DFT results

tantalum pentoxide (Ta2O5) [C2/m] by r²SCAN -> C44 65.4 GPa, C55 61.9 GPa, C66 21.0 GPa, C15 -5.2 GPa, C25 -5.1 GPa, C35 17.0 GPa